crystal  case  functional  remark  Arrhenius activation energy of the reaction from the adsorbed state (250 °C) [eV]  log10 of the rate constant of the reaction from the adsorbed state in s⁻¹ (250 °C)
a-HfO2 slab with 6.7 surface OH per nm²  reaction O-H* + Si(nPr)Cl3 → O-Si(nPr)Cl2* + HCl (Si(nPr)Cl3 = trichloro(propyl)silane), supercell area 1.19 nm², p_gas = 10 Pa  transition-state theory on optB88-vdW//r2SCAN+rVV10  r2SCAN+rVV10 missed its lab check on sticking probabilities; a higher saddle may lie on the way; includes a rearrangement of the surface; one patch of a glass that a learned potential made; other bonds change too; the saddle may be that of another motion  0.35  9.8